crystal, symmetry, method, theoretical smallest direct gap [eV]
rhombohedral ordered Cd0.5Zn0.5Te, R3m, HSE06, 1.69
rhombohedral Cs3PO4 (cesium phosphate), R3m, PBEsol, 3.84